Computed values

compound; space group; method; result
LiPoO2Br; P2_1/m, No. 11; PBEsol; calculated minimum vertical band gap 3.366 eV
NbWCr2; P4/mmm; LDA; electronic density of states near the Fermi level (within about 0.4 eV) 0.649 states/eV per atom